DFT results

triclinic Cl6ISe6W (P-1) by r²SCAN+U+rVV10 and HSE06 → highest polar longitudinal optical phonon frequency 339 cm^-1
LiAlAs2O7 (C2) by DFT (r2SCAN) → highest polar longitudinal optical phonon frequency 1042 cm^-1
orthorhombic AuRb3Sn4 (Pmmn) by DFT (r2SCAN) → highest polar longitudinal optical phonon frequency 183 cm^-1
matlockite-type strontium chlorofluoride by DFT (r2SCAN) → highest polar longitudinal optical phonon frequency 376 cm^-1
Y3RhO6 (R-3) by DFT (r2SCAN) → highest polar longitudinal optical phonon frequency 644 cm^-1
MgB2C2 (Cmce) by DFT (r2SCAN) → highest polar longitudinal optical phonon frequency 1302 cm^-1
triclinic CrF6Pd (P-1) by r²SCAN+U and HSE06 → highest polar longitudinal optical phonon frequency 654 cm^-1
CaBi6O4(PO4)4 (P-1) by DFT (r2SCAN) → highest polar longitudinal optical phonon frequency 1119 cm^-1
cubic GeSc2Se4 (Fd-3m) by r²SCAN and r²SCAN+rVV10 → highest polar longitudinal optical phonon frequency 284 cm^-1
monoclinic Cs2F6MnNa (C2/m) by r²SCAN+U and HSE06 → highest polar longitudinal optical phonon frequency 592 cm^-1
HoAuSn (F-43m) by DFT (r2SCAN) → highest polar longitudinal optical phonon frequency 138 cm^-1
monoclinic AsS2Sb2 (C2/m) by r²SCAN and r²SCAN+rVV10 → highest polar longitudinal optical phonon frequency 343 cm^-1
rhombohedral HgNa4P2 (R-3m) by r²SCAN and r²SCAN+rVV10 → highest polar longitudinal optical phonon frequency 377 cm^-1
monoclinic Ag2BiS4Sc (P2/m) by DFT (r2SCAN) → highest polar longitudinal optical phonon frequency 296 cm^-1
monoclinic Cd2OS (Cm) by DFT (r2SCAN) → highest polar longitudinal optical phonon frequency 468 cm^-1
rhombohedral BeTe2Zn (R3m) by r²SCAN and r²SCAN+rVV10 → highest polar longitudinal optical phonon frequency 483 cm^-1